Computed values

Q: What does r²SCAN give for Si (space group Fd-3m) (under a constant hydrostatic pressure of 8 GPa, in tension along [111], other stresses relaxed, stress and strain counted from the hydrostatic state)?
A: The distance between the Si-Si neighbours that the load stretches most (at 27.5% tensile strain) is 2.858 Å.